LDA run on tetragonal ZnFeSe2 (P-4m2) (remark: not the ground state) finished: mean atomic volume = 19 A^3/atom
HSE06 run on orthorhombic Rb2PtO2 (Immm) finished: calculated minimum vertical band gap = 3.358 eV
PBEsol run on monoclinic Sc2HfO5 (C2/c), with the lattice vectors of Lu2HfO5 (remark: without LO-TO splitting) finished: highest-frequency Γ mode without LO–TO splitting = 650 cm-1
HSE06 run on trigonal InGa3N3As (P3m1), with the lattice vectors of InAl3N3As finished: calculated energy band gap = 0.0 eV
PBEsol run on CaCu4Tl (F-43m) finished: ΔE_f = -0.1 eV per atom
r2SCAN run on trigonal InAl3N4 (P3m1), (0001) biaxial strain, ε = +0.8% finished: mean atomic volume = 12 A^3/atom
HSE06 run on monoclinic Cd2I3Cl3 (C2), (001) biaxial strain, ε = +1% finished: calculated minimum vertical band gap = 3.551 eV
PET-MAD-S 1.6 (machine-learned potential) run on AuPd2In3 (P4/mmm) finished: ΔE_f = -0.4 eV per atom
LDA run on NaAlPH (P63mc), at 10 GPa finished: mean atomic volume = 14 A^3/atom
PBEsol run on trigonal Fe2Co3Ge (P-3m1), -3% [0001] uniaxial strain, lateral dimensions fixed finished: density of states within about 0.2 eV of the Fermi energy = 0.882 states/eV per atom, spin polarization ratio near the Fermi energy = -53.45 %, maximum atom-resolved spin moment = 2.706 μ_B, strain energy E_s = 13.12 meV atom⁻¹, uniaxial stress (+ tensile, − compressive) = -12.75 GPa
N12 run on monoclinic YScIn2N4 (C2/m) finished: calculated minimum vertical band gap = 1.850 eV
PBEsol run on cubic KSbF6 (Fm-3m) finished: K_0 = 16 GPa
LDA run on trigonal RbLiSnCl6 (P312) (remark: doubtful) finished: directionally averaged hole effective mass (harmonic mean) = 5.176 m_0
r2SCAN run on rhombohedral Pb3SnSe3Te (R3m), (0001) biaxial strain, ε = -2% (remark: without LO-TO splitting) finished: highest-frequency Γ mode without LO–TO splitting = 157 cm-1
HISS run on tetragonal VGeO4 (I-4) finished: mean atomic volume = 19 A^3/atom
PBEsol run on orthorhombic ZrNbN2 (Pmma), with the lattice vectors of TaNbN2 finished: ρ(300 K) = 17 micro-ohm cm